First-principles data

We ran DFT-r2SCAN on NdSbTe in P4/nmm, no. 129 and found that its net magnetic moment μ is 1.01 μ_B/atom.
We ran DFT-PBEsol on CuInTeS in Cc, no. 9 and found that its ΔEf is -0.34 eV/atom.